Calculated properties

ωB97M-V/SMD//B3LYP-D4 predicts that the aqueous reaction H3PO4 + W(O)2(OH)(NHW(O)2(OH)) → W(O)2(OH)(OP(O)(OH)2) + W(O)2(OH)(NH2) (undissociated molecules at 1 mol/L in pure water, no explicit solvent) (remark: checked against only a few measurements) has a change in Gibbs energy on reaction at 25 °C of -37.6 kJ/mol and an electronic energy of reaction of -46.1 kJ/mol.